Calculated properties

Task: estimate the transition-state theory with Eckart tunneling on PBE0-D3(BJ)//ωB97X-D3(BJ) result for the gas-phase protolysis Ti(CH3)Cl3 + HN(CH3)2 → Ti(N(CH3)2)Cl3 + CH4 (remark: the same calculation in ωB97M-V missed its lab check on rates).
Answer: log10 of the rate constant in cm³ molecule⁻¹ s⁻¹ (100 °C, high-pressure limit) -20.0, log10 of the rate constant in cm³ molecule⁻¹ s⁻¹ (200 °C, high-pressure limit) -19.1, log10 of the rate constant in cm³ molecule⁻¹ s⁻¹ (300 °C, high-pressure limit) -18.4 and log10 of the rate constant in cm³ molecule⁻¹ s⁻¹ (400 °C, high-pressure limit) -17.8

Task: estimate the transition-state theory with Eckart tunneling on CCSD(T)//ωB97X-D3(BJ) result for the ligand-exchange pathway from Al(CH$_3$)$_2$Cl + SiH$_2$I$_2$ to Al(CH$_3$)$_2$I + SiH$_2$ClI in the gas phase (remark: not checked against measurements; its basis overbinds saddles with such heavy atoms, so the barrier is probably too low).
Answer: log10 of the rate constant in cm³ molecule⁻¹ s⁻¹ (100 °C, high-pressure limit) -22.3, log10 of the rate constant in cm³ molecule⁻¹ s⁻¹ (200 °C, high-pressure limit) -20.8, log10 of the rate constant in cm³ molecule⁻¹ s⁻¹ (300 °C, high-pressure limit) -19.8 and log10 of the rate constant in cm³ molecule⁻¹ s⁻¹ (400 °C, high-pressure limit) -19.1

Q: What does transition-state theory with Eckart tunneling on ωB97M-V//ωB97X-D3(BJ) give for the gas-phase reaction between Al(C$_2$H$_5$)$_3$ and CF$_3$ yielding Al(C$_2$H$_4$)(C$_2$H$_5$)$_2$ and CHF$_3$ by abstraction?
A: The log10 of the rate constant in cm³ molecule⁻¹ s⁻¹ (100 °C, high-pressure limit) is -16.1, the log10 of the rate constant in cm³ molecule⁻¹ s⁻¹ (200 °C, high-pressure limit) is -15.8, the log10 of the rate constant in cm³ molecule⁻¹ s⁻¹ (300 °C, high-pressure limit) is -15.6 and the log10 of the rate constant in cm³ molecule⁻¹ s⁻¹ (400 °C, high-pressure limit) is -15.4.

Q: What does transition-state theory with Eckart tunneling on ωB97M-V//ωB97X-D3(BJ) give for the gas-phase protolysis RuCp2 + CH3C(O)OH → Ru(CH3C(O)O)Cp + CpH (remark: this method missed its lab check on rates)?
A: The log10 of the rate constant in cm³ molecule⁻¹ s⁻¹ (100 °C, high-pressure limit) is -42.4, the log10 of the rate constant in cm³ molecule⁻¹ s⁻¹ (200 °C, high-pressure limit) is -36.4, the log10 of the rate constant in cm³ molecule⁻¹ s⁻¹ (300 °C, high-pressure limit) is -32.4 and the log10 of the rate constant in cm³ molecule⁻¹ s⁻¹ (400 °C, high-pressure limit) is -29.6.

Q: What does transition-state theory with Eckart tunneling on PBE0-D3(BJ)//ωB97X-D3(BJ) give for the gas-phase protolysis Sc(Me-amd)Cp2 + HCl → ScCp2Cl + HMe-amd (HMe-amd: N,N'-dimethylacetamidine, Me-amd: N,N'-dimethylacetamidinate) (remark: the same calculation in ωB97M-V missed its lab check on rates; overstated, as the saddle lies below the reactants)?
A: The log10 of the rate constant in cm³ molecule⁻¹ s⁻¹ (100 °C, high-pressure limit) is -13.5, the log10 of the rate constant in cm³ molecule⁻¹ s⁻¹ (200 °C, high-pressure limit) is -13.8, the log10 of the rate constant in cm³ molecule⁻¹ s⁻¹ (300 °C, high-pressure limit) is -14.0 and the log10 of the rate constant in cm³ molecule⁻¹ s⁻¹ (400 °C, high-pressure limit) is -14.1.

Task: estimate the transition-state theory with Eckart tunneling on PBE0-D3(BJ)//ωB97X-D3(BJ) result for the oxidative addition RuCl₂(CO)₂(g) + CH₄(g) → RuH(CH₃)Cl₂(CO)₂(g) (remark: the same calculation in ωB97M-V missed its lab check on rates; a lower saddle may exist; may be far slower at low pressure).
Answer: log10 of the rate constant in cm³ molecule⁻¹ s⁻¹ (100 °C, high-pressure limit) -31.5, log10 of the rate constant in cm³ molecule⁻¹ s⁻¹ (200 °C, high-pressure limit) -27.6, log10 of the rate constant in cm³ molecule⁻¹ s⁻¹ (300 °C, high-pressure limit) -25.0 and log10 of the rate constant in cm³ molecule⁻¹ s⁻¹ (400 °C, high-pressure limit) -23.1

Task: estimate the transition-state theory with Eckart tunneling on r2SCAN-D4//ωB97X-D3(BJ) result for the gas-phase reaction MoH2Cp2 + SiF(OH)(OSiH3)2 → MoH(OSiF(OSiH3)2)Cp2 + H2 (second reactant: a molecular model of a silanol beside a fluoride; surface modeled: silica) (remark: not checked against measurements).
Answer: log10 of the rate constant in cm³ molecule⁻¹ s⁻¹ (100 °C, high-pressure limit) -35.3, log10 of the rate constant in cm³ molecule⁻¹ s⁻¹ (200 °C, high-pressure limit) -31.3, log10 of the rate constant in cm³ molecule⁻¹ s⁻¹ (300 °C, high-pressure limit) -28.6 and log10 of the rate constant in cm³ molecule⁻¹ s⁻¹ (400 °C, high-pressure limit) -26.7

Task: estimate the transition-state theory with Eckart tunneling on PBE0-D3(BJ)//ωB97X-D3(BJ) result for the ligand-exchange pathway from SiH(OCH$_3$)$_3$ + AlH$_3$ to SiH$_2$(OCH$_3$)$_2$ + AlH$_2$(CH$_3$O) in the gas phase (remark: not checked against measurements; overstated, as the saddle lies below the reactants).
Answer: log10 of the rate constant in cm³ molecule⁻¹ s⁻¹ (100 °C, high-pressure limit) -9.4, log10 of the rate constant in cm³ molecule⁻¹ s⁻¹ (200 °C, high-pressure limit) -9.9, log10 of the rate constant in cm³ molecule⁻¹ s⁻¹ (300 °C, high-pressure limit) -10.5 and log10 of the rate constant in cm³ molecule⁻¹ s⁻¹ (400 °C, high-pressure limit) -11.0

Task: estimate the transition-state theory with Eckart tunneling on CCSD(T)//ωB97X-D3(BJ) result for the gas-phase protolysis Ti(CH3)Cl3 + HI → TiCl3I + CH4 (remark: the same calculation in ωB97M-V missed its lab check on rates; its basis overbinds saddles with such heavy atoms, so the barrier is probably too low).
Answer: log10 of the rate constant in cm³ molecule⁻¹ s⁻¹ (100 °C, high-pressure limit) -22.5, log10 of the rate constant in cm³ molecule⁻¹ s⁻¹ (200 °C, high-pressure limit) -20.6, log10 of the rate constant in cm³ molecule⁻¹ s⁻¹ (300 °C, high-pressure limit) -19.4 and log10 of the rate constant in cm³ molecule⁻¹ s⁻¹ (400 °C, high-pressure limit) -18.5

Q: What does transition-state theory with Eckart tunneling on r2SCAN-D4//ωB97X-D3(BJ) give for the gas-phase protolysis SiHF2CH3 + HF → SiHF3 + CH4 (remark: the same calculation in ωB97M-V missed its lab check on rates)?
A: The log10 of the rate constant in cm³ molecule⁻¹ s⁻¹ (100 °C, high-pressure limit) is -29.2, the log10 of the rate constant in cm³ molecule⁻¹ s⁻¹ (200 °C, high-pressure limit) is -25.9, the log10 of the rate constant in cm³ molecule⁻¹ s⁻¹ (300 °C, high-pressure limit) is -23.7 and the log10 of the rate constant in cm³ molecule⁻¹ s⁻¹ (400 °C, high-pressure limit) is -22.1.

Q: What does transition-state theory with Eckart tunneling on PBE0-D3(BJ)//ωB97X-D3(BJ) give for the gas-phase protolysis Rh(C2H4)2(acac) + PH3 → Rh(C2H4)2(PH2) + Hacac (Hacac: acetylacetone (enol), acac: acetylacetonate) (remark: the same calculation in ωB97M-V missed its lab check on rates)?
A: The log10 of the rate constant in cm³ molecule⁻¹ s⁻¹ (100 °C, high-pressure limit) is -21.5, the log10 of the rate constant in cm³ molecule⁻¹ s⁻¹ (200 °C, high-pressure limit) is -19.7, the log10 of the rate constant in cm³ molecule⁻¹ s⁻¹ (300 °C, high-pressure limit) is -18.5 and the log10 of the rate constant in cm³ molecule⁻¹ s⁻¹ (400 °C, high-pressure limit) is -17.6.

Task: estimate the transition-state theory with Eckart tunneling on r2SCAN-D4//ωB97X-D3(BJ) result for GeH$_2$F$_2$ + HF → GeHF$_3$ + H$_2$ (gas-phase protonolysis) (remark: the same calculation in ωB97M-V missed its lab check on rates).
Answer: log10 of the rate constant in cm³ molecule⁻¹ s⁻¹ (100 °C, high-pressure limit) -28.5, log10 of the rate constant in cm³ molecule⁻¹ s⁻¹ (200 °C, high-pressure limit) -25.1, log10 of the rate constant in cm³ molecule⁻¹ s⁻¹ (300 °C, high-pressure limit) -22.9 and log10 of the rate constant in cm³ molecule⁻¹ s⁻¹ (400 °C, high-pressure limit) -21.3

Q: What does transition-state theory with Eckart tunneling on PBE0-D3(BJ)//ωB97X-D3(BJ) (ωB97X-V for some structures) give for the gas-phase protolysis WHBr4 + H2 → WH2Br3 + HBr (remark: the same calculation in ωB97M-V missed its lab check on rates; strong spin-orbit coupling is left out)?
A: The log10 of the rate constant in cm³ molecule⁻¹ s⁻¹ (100 °C, high-pressure limit) is -22.7, the log10 of the rate constant in cm³ molecule⁻¹ s⁻¹ (200 °C, high-pressure limit) is -20.3, the log10 of the rate constant in cm³ molecule⁻¹ s⁻¹ (300 °C, high-pressure limit) is -18.8 and the log10 of the rate constant in cm³ molecule⁻¹ s⁻¹ (400 °C, high-pressure limit) is -17.7.

Task: estimate the transition-state theory with Eckart tunneling on PBE0-D3(BJ)//ωB97X-D3(BJ) result for the gas-phase ligand exchange MoH2(EtCp)2 + Al(CH3)3 → MoH(EtCp)2(CH3) + AlH(CH3)2 (remark: not checked against measurements).
Answer: log10 of the rate constant in cm³ molecule⁻¹ s⁻¹ (100 °C, high-pressure limit) -35.9, log10 of the rate constant in cm³ molecule⁻¹ s⁻¹ (200 °C, high-pressure limit) -31.7, log10 of the rate constant in cm³ molecule⁻¹ s⁻¹ (300 °C, high-pressure limit) -28.9 and log10 of the rate constant in cm³ molecule⁻¹ s⁻¹ (400 °C, high-pressure limit) -26.9

Q: What does transition-state theory with Eckart tunneling on r2SCAN-D4//ωB97X-D3(BJ) give for the gas-phase abstraction TiCpCl3 + SiCl3 → TiCpCl2 + SiCl4 (remark: not checked against measurements; overstated, as the saddle lies below the reactants)?
A: The log10 of the rate constant in cm³ molecule⁻¹ s⁻¹ (100 °C, high-pressure limit) is -14.8, the log10 of the rate constant in cm³ molecule⁻¹ s⁻¹ (200 °C, high-pressure limit) is -15.2, the log10 of the rate constant in cm³ molecule⁻¹ s⁻¹ (300 °C, high-pressure limit) is -15.4 and the log10 of the rate constant in cm³ molecule⁻¹ s⁻¹ (400 °C, high-pressure limit) is -15.6.

Task: estimate the transition-state theory with Eckart tunneling on ωB97M-V//ωB97X-D3(BJ) result for AlH(CH$_3$)$_2$ + PH$_3$ → Al(CH$_3$)$_2$(PH$_2$) + H$_2$ (gas-phase protonolysis) (remark: this method missed its lab check on rates).
Answer: log10 of the rate constant in cm³ molecule⁻¹ s⁻¹ (100 °C, high-pressure limit) -23.6, log10 of the rate constant in cm³ molecule⁻¹ s⁻¹ (200 °C, high-pressure limit) -21.5, log10 of the rate constant in cm³ molecule⁻¹ s⁻¹ (300 °C, high-pressure limit) -20.1 and log10 of the rate constant in cm³ molecule⁻¹ s⁻¹ (400 °C, high-pressure limit) -19.0

Task: estimate the transition-state theory with Eckart tunneling on r2SCAN-D4//ωB97X-D3(BJ) result for MoOCl$_2$F$_2$ + HF → MoOClF$_3$ + HCl (gas-phase protonolysis) (remark: the same calculation in ωB97M-V missed its lab check on rates).
Answer: log10 of the rate constant in cm³ molecule⁻¹ s⁻¹ (100 °C, high-pressure limit) -15.2, log10 of the rate constant in cm³ molecule⁻¹ s⁻¹ (200 °C, high-pressure limit) -14.8, log10 of the rate constant in cm³ molecule⁻¹ s⁻¹ (300 °C, high-pressure limit) -14.5 and log10 of the rate constant in cm³ molecule⁻¹ s⁻¹ (400 °C, high-pressure limit) -14.3

Q: What does transition-state theory with Eckart tunneling on ωB97M-V//ωB97X-D3(BJ) give for the insertion reaction Sn(CH$_3$)$_4$ + GeH$_2$ → Sn(GeH$_2$CH$_3$)(CH$_3$)$_3$ in the gas phase (remark: this method missed its lab check on rates; may be far slower at low pressure)?
A: The log10 of the rate constant in cm³ molecule⁻¹ s⁻¹ (100 °C, high-pressure limit) is -16.2, the log10 of the rate constant in cm³ molecule⁻¹ s⁻¹ (200 °C, high-pressure limit) is -15.6, the log10 of the rate constant in cm³ molecule⁻¹ s⁻¹ (300 °C, high-pressure limit) is -15.2 and the log10 of the rate constant in cm³ molecule⁻¹ s⁻¹ (400 °C, high-pressure limit) is -14.9.

Task: estimate the transition-state theory with Eckart tunneling on ωB97M-V//ωB97X-D3(BJ) result for the gas-phase silylation SiBr4 + SiHCl3 → SiBr3SiCl3 + HBr (remark: not checked against measurements).
Answer: log10 of the rate constant in cm³ molecule⁻¹ s⁻¹ (100 °C, high-pressure limit) -54.4, log10 of the rate constant in cm³ molecule⁻¹ s⁻¹ (200 °C, high-pressure limit) -46.0, log10 of the rate constant in cm³ molecule⁻¹ s⁻¹ (300 °C, high-pressure limit) -40.5 and log10 of the rate constant in cm³ molecule⁻¹ s⁻¹ (400 °C, high-pressure limit) -36.6

Q: What does transition-state theory with Eckart tunneling on ωB97M-V//ωB97X-D3(BJ) give for Ru(CO)$_4$ + H$_2$S → RuH(SH)(CO)$_4$ (gas phase, oxidative addition) (remark: this method missed its lab check on rates; overstated, as the saddle lies below the reactants; may be far slower at low pressure)?
A: The log10 of the rate constant in cm³ molecule⁻¹ s⁻¹ (100 °C, high-pressure limit) is -9.8, the log10 of the rate constant in cm³ molecule⁻¹ s⁻¹ (200 °C, high-pressure limit) is -10.5, the log10 of the rate constant in cm³ molecule⁻¹ s⁻¹ (300 °C, high-pressure limit) is -10.9 and the log10 of the rate constant in cm³ molecule⁻¹ s⁻¹ (400 °C, high-pressure limit) is -11.2.

Q: What does transition-state theory with Eckart tunneling on PW6B95-D3(BJ)//ωB97X-D3(BJ) give for the gas-phase protolysis Pt(CH3)2(CO)2 + CH3CH2OH → Pt(CH3CH2O)(CH3)(CO)2 + CH4 (remark: the same calculation in ωB97M-V missed its lab check on rates)?
A: The log10 of the rate constant in cm³ molecule⁻¹ s⁻¹ (100 °C, high-pressure limit) is -37.5, the log10 of the rate constant in cm³ molecule⁻¹ s⁻¹ (200 °C, high-pressure limit) is -33.0, the log10 of the rate constant in cm³ molecule⁻¹ s⁻¹ (300 °C, high-pressure limit) is -29.9 and the log10 of the rate constant in cm³ molecule⁻¹ s⁻¹ (400 °C, high-pressure limit) is -27.7.

Task: estimate the transition-state theory with Eckart tunneling on PW6B95-D3(BJ)//ωB97X-D3(BJ) result for SiF$_4$ + (CH$_3$)$_3$CNH$_2$ → SiF$_3$NHC(CH$_3$)$_3$ + HF (gas-phase protonolysis) (remark: the same calculation in ωB97M-V missed its lab check on rates).
Answer: log10 of the rate constant in cm³ molecule⁻¹ s⁻¹ (100 °C, high-pressure limit) -27.4, log10 of the rate constant in cm³ molecule⁻¹ s⁻¹ (200 °C, high-pressure limit) -24.7, log10 of the rate constant in cm³ molecule⁻¹ s⁻¹ (300 °C, high-pressure limit) -22.9 and log10 of the rate constant in cm³ molecule⁻¹ s⁻¹ (400 °C, high-pressure limit) -21.6

Task: estimate the transition-state theory with Eckart tunneling on ωB97M-V//ωB97X-D3(BJ) result for the gas-phase oxidative addition NbCp(CO)3 + H2O → NbHCp(OH)(CO)3 (remark: this method missed its lab check on rates; may be far slower at low pressure).
Answer: log10 of the rate constant in cm³ molecule⁻¹ s⁻¹ (100 °C, high-pressure limit) -17.4, log10 of the rate constant in cm³ molecule⁻¹ s⁻¹ (200 °C, high-pressure limit) -16.6, log10 of the rate constant in cm³ molecule⁻¹ s⁻¹ (300 °C, high-pressure limit) -16.0 and log10 of the rate constant in cm³ molecule⁻¹ s⁻¹ (400 °C, high-pressure limit) -15.6

Q: What does transition-state theory with Eckart tunneling on ωB97M-V//ωB97X-D3(BJ) give for the gas-phase abstraction Ti(CH3CH(CH3)O)4 + OH → Ti(CH3CH(CH2)O)(CH3CH(CH3)O)3 + H2O (remark: not checked against measurements; overstated, as the saddle lies below the reactants)?
A: The log10 of the rate constant in cm³ molecule⁻¹ s⁻¹ (100 °C, high-pressure limit) is -11.5, the log10 of the rate constant in cm³ molecule⁻¹ s⁻¹ (200 °C, high-pressure limit) is -11.9, the log10 of the rate constant in cm³ molecule⁻¹ s⁻¹ (300 °C, high-pressure limit) is -12.2 and the log10 of the rate constant in cm³ molecule⁻¹ s⁻¹ (400 °C, high-pressure limit) is -12.3.

Q: What does transition-state theory with Eckart tunneling on ωB97M-V//ωB97X-D3(BJ) give for the gas-phase reaction between SiCl(CH$_3$)$_3$ and GeH$_3$ yielding Si(CH$_3$)$_3$ and GeH$_3$Cl by abstraction?
A: The log10 of the rate constant in cm³ molecule⁻¹ s⁻¹ (100 °C, high-pressure limit) is -30.5, the log10 of the rate constant in cm³ molecule⁻¹ s⁻¹ (200 °C, high-pressure limit) is -26.9, the log10 of the rate constant in cm³ molecule⁻¹ s⁻¹ (300 °C, high-pressure limit) is -24.5 and the log10 of the rate constant in cm³ molecule⁻¹ s⁻¹ (400 °C, high-pressure limit) is -22.8.

Q: What does transition-state theory with Eckart tunneling on ωB97M-V//ωB97X-D3(BJ) give for the gas-phase abstraction Ru(acac)2(CO)2 + CH3 → Ru(CH3C(O)CHC(CH2)O)(acac)(CO)2 + CH4 (acac: acetylacetonate) (remark: not checked against measurements)?
A: The log10 of the rate constant in cm³ molecule⁻¹ s⁻¹ (100 °C, high-pressure limit) is -18.2, the log10 of the rate constant in cm³ molecule⁻¹ s⁻¹ (200 °C, high-pressure limit) is -17.3, the log10 of the rate constant in cm³ molecule⁻¹ s⁻¹ (300 °C, high-pressure limit) is -16.6 and the log10 of the rate constant in cm³ molecule⁻¹ s⁻¹ (400 °C, high-pressure limit) is -16.1.

Q: What does transition-state theory with Eckart tunneling on PBE0-D3(BJ)//ωB97X-D3(BJ) give for the gas-phase protolysis Cu(P(CH3)3)(acac) + HCl → Cu(P(CH3)3)Cl + Hacac (Hacac: acetylacetone (enol), acac: acetylacetonate) (remark: the same calculation in ωB97M-V missed its lab check on rates; overstated, as the saddle lies below the reactants)?
A: The log10 of the rate constant in cm³ molecule⁻¹ s⁻¹ (100 °C, high-pressure limit) is -9.7, the log10 of the rate constant in cm³ molecule⁻¹ s⁻¹ (200 °C, high-pressure limit) is -10.5, the log10 of the rate constant in cm³ molecule⁻¹ s⁻¹ (300 °C, high-pressure limit) is -11.1 and the log10 of the rate constant in cm³ molecule⁻¹ s⁻¹ (400 °C, high-pressure limit) is -11.5.

Q: What does transition-state theory with Eckart tunneling on ωB97M-V//ωB97X-D3(BJ) give for Ta(CH$_3$)$_3$Cl$_2$ + PH$_3$ → Ta(CH$_3$)$_2$(PH$_2$)Cl$_2$ + CH$_4$ (gas-phase protonolysis) (remark: this method missed its lab check on rates)?
A: The log10 of the rate constant in cm³ molecule⁻¹ s⁻¹ (100 °C, high-pressure limit) is -28.9, the log10 of the rate constant in cm³ molecule⁻¹ s⁻¹ (200 °C, high-pressure limit) is -25.8, the log10 of the rate constant in cm³ molecule⁻¹ s⁻¹ (300 °C, high-pressure limit) is -23.7 and the log10 of the rate constant in cm³ molecule⁻¹ s⁻¹ (400 °C, high-pressure limit) is -22.1.

Task: estimate the transition-state theory with Eckart tunneling on PW6B95-D3(BJ)//ωB97X-D3(BJ) result for the vapor-phase abstraction reaction of Sn(CH$_3$)$_4$ with chlorine atoms producing Sn(CH$_2$)(CH$_3$)$_3$ and HCl.
Answer: log10 of the rate constant in cm³ molecule⁻¹ s⁻¹ (100 °C, high-pressure limit) -9.4, log10 of the rate constant in cm³ molecule⁻¹ s⁻¹ (200 °C, high-pressure limit) -9.4, log10 of the rate constant in cm³ molecule⁻¹ s⁻¹ (300 °C, high-pressure limit) -9.5 and log10 of the rate constant in cm³ molecule⁻¹ s⁻¹ (400 °C, high-pressure limit) -9.6

Task: estimate the transition-state theory with Eckart tunneling on PW6B95-D3(BJ)//ωB97X-D3(BJ) result for the ligand-exchange pathway from Si(CH$_2$CH$_3$)$_3$(CH$_3$) + Zn(C$_2$H$_5$)$_2$ to Si(CH$_2$CH$_3$)$_4$ + Zn(C$_2$H$_5$)(CH$_3$) in the gas phase (remark: not checked against measurements).
Answer: log10 of the rate constant in cm³ molecule⁻¹ s⁻¹ (100 °C, high-pressure limit) -45.2, log10 of the rate constant in cm³ molecule⁻¹ s⁻¹ (200 °C, high-pressure limit) -39.3, log10 of the rate constant in cm³ molecule⁻¹ s⁻¹ (300 °C, high-pressure limit) -35.3 and log10 of the rate constant in cm³ molecule⁻¹ s⁻¹ (400 °C, high-pressure limit) -32.6

Task: estimate the transition-state theory with Eckart tunneling on PW6B95-D3(BJ)//ωB97X-D3(BJ) result for TaCl$_5$ + HBr → TaBrCl$_4$ + HCl (gas-phase protonolysis) (remark: the same calculation in ωB97M-V missed its lab check on rates).
Answer: log10 of the rate constant in cm³ molecule⁻¹ s⁻¹ (100 °C, high-pressure limit) -15.6, log10 of the rate constant in cm³ molecule⁻¹ s⁻¹ (200 °C, high-pressure limit) -15.1, log10 of the rate constant in cm³ molecule⁻¹ s⁻¹ (300 °C, high-pressure limit) -14.7 and log10 of the rate constant in cm³ molecule⁻¹ s⁻¹ (400 °C, high-pressure limit) -14.4

Q: What does transition-state theory with Eckart tunneling on ωB97M-V//ωB97X-D3(BJ) give for PtF$_6$ + CH$_3$OH → Pt(CH$_3$O)F$_5$ + HF (gas-phase protonolysis) (remark: this method missed its lab check on rates; in ωB97M-V at 300 °C it's limited by collisions, so only an upper bound; overstated, as the saddle lies below the reactants; strong spin-orbit coupling is left out)?
A: The log10 of the rate constant in cm³ molecule⁻¹ s⁻¹ (100 °C, high-pressure limit) is -9.4, the log10 of the rate constant in cm³ molecule⁻¹ s⁻¹ (200 °C, high-pressure limit) is -9.3, the log10 of the rate constant in cm³ molecule⁻¹ s⁻¹ (300 °C, high-pressure limit) is -9.3 and the log10 of the rate constant in cm³ molecule⁻¹ s⁻¹ (400 °C, high-pressure limit) is -9.3.